{"formula": "α-quartz SiO2(0001) with 9.7 geminal silanols per nm²", "case": "etch step (*O)2SiF2 + PF5(g) → (*O)SiF3 + *OPF4 (PF5 breaking the Si-O back bond), 1.44 nm² cell", "xc": "r2SCAN+rVV10", "HOMO level of the slab before the etch step (E_vac = 0) [eV]": -8.17, "lowest unoccupied level of the slab relative to the vacuum level before reaction [eV]": -1.95, "outward dipole moment of the cell at the TS relative to the unreacted surface [e Å]": -0.04}